First-principles data

β-Ga2O3 (C2/m) with Ta on 4.17% of the Ga sites (1.6×10²¹ cm⁻³), periodic array of neutral dopants, site beside 6 O, at the undoped r2SCAN lattice, site symmetry m, no spin-orbit coupling
functional: HSE06 on r2SCAN geometries
remark: not checked against measurements
calculated mean in-gap impurity-band position ⟨EIB⟩ − E_VBM (majority spin): 3.65 eV
calculated E_min − E_VBM for the majority-spin impurity band in the gap: 3.57 eV
calculated majority-spin in-gap impurity band maximum above the valence band edge: 3.70 eV
occupancy of the majority-spin in-gap impurity band: 100 %
percentage tantalum character of the dopant-induced in-gap band in the majority spin channel: 78 %
total projected weight on Ta's neighbors of the in-gap impurity states in the majority spin channel: 10 %

the reaction CH3CH2I* → CH2CH2I* + H* on Mo(110) precovered with 1.1 PhMe per nm², 1.75 nm² cell
functional: harmonic transition-state theory on rev-vdW-DF2
remark: this method missed its lab check on clean surfaces' barriers; the path may rise further; only an estimate, as no saddle converged; further bonds break past the saddle
log10 of the forward rate constant in s⁻¹ at 200 °C: 11.1
log10 of the forward rate constant in s⁻¹ at 300 °C: 11.3
log10 of the forward rate constant in s⁻¹ at 400 °C: 11.4

w-AlN with 6.25% O on the anion sublattice and 2.08% compensating vacancies on the cation sublattice, (0001) film at +3% biaxial strain, Al47N45O3 cell, lowest unconstrained path found for polarization reversal in 48 formula units
functional: DFT-LDA
remark: not checked against measurements
barrier height for polarization switching: 70.3 meV per formula unit

reaction CN* → C* + N* on Al/Co-terminated CoAl(110) precovered with 4.4 N per nm², simulation cell of 0.91 nm² in the surface plane
functional: harmonic transition-state theory on rev-vdW-DF2
remark: this method missed its lab check on clean surfaces' barriers; the program warned about an electronic state; the layer rearranges into a higher form than its reference, and a lower one may exist; the surface itself rearranges
300 °C reverse rate constant per site at unit coverages, log10(k/s⁻¹): 3.3